{"formula": "In3Al4Sb7", "sg": "R3m", "xc": "r2SCAN meta-GGA", "enthalpy of formation [eV per atom]": -0.24}
{"formula": "rhombohedral NaAsCO", "sg": "R-3, #148", "xc": "DFT-LDA", "enthalpy of formation [eV per atom]": -0.10}
{"formula": "orthorhombic Sn2Zr", "sg": "Cmcm, #63", "xc": "DFT (PBEsol)", "enthalpy of formation [eV per atom]": -0.50}
{"formula": "cubic ZnPbRb2F6", "sg": "Fm-3m, #225", "xc": "BLYP", "enthalpy of formation [eV per atom]": -2.58}
{"formula": "tetragonal In3Ge", "sg": "I4/mmm, #139", "xc": "optB88-vdW", "enthalpy of formation [eV per atom]": 0.11}
{"formula": "monoclinic ordered Hg0.75Zn0.25Se0.5S0.25Te0.25", "sg": "Cm, #8", "xc": "HSE06 hybrid DFT", "enthalpy of formation [eV per atom]": -0.40}
{"formula": "orthorhombic Ru6Zr2HfSc3", "sg": "Immm, #71", "xc": "optB86b-vdW", "remark": "doubtful: it includes the strain energy of another functional's geometry", "enthalpy of formation [eV per atom]": -0.67}
{"formula": "Li2BaCaP2", "sg": "P-3m1", "xc": "HSE06 hybrid DFT", "enthalpy of formation [eV per atom]": -1.09}
{"formula": "orthorhombic Ni2CuCa2", "sg": "Immm, #71", "xc": "HSE06 hybrid DFT", "remark": "doubtful: it includes the strain energy of another functional's geometry", "enthalpy of formation [eV per atom]": -0.08}
{"formula": "cubic ordered Co3Si0.5Ge0.5", "sg": "Fm-3m, #225", "xc": "PET-OMat-S (machine-learned potential)", "enthalpy of formation [eV per atom]": -0.15}
{"formula": "orthorhombic AlAgTa", "sg": "Imma, #74", "xc": "DFT (PBEsol)", "enthalpy of formation [eV per atom]": -0.02}
{"formula": "rhombohedral KGeBi", "sg": "R3m, #160", "xc": "PET-OMat-S (machine-learned potential)", "enthalpy of formation [eV per atom]": -0.17}